{"compound": "InGaPAs", "space_group": "P3m1", "system": "+1.6% biaxial strain in the (10-10) plane", "method": "r²SCAN", "remark": "without LO-TO splitting", "highest optical phonon frequency at Γ [1/cm]": 350}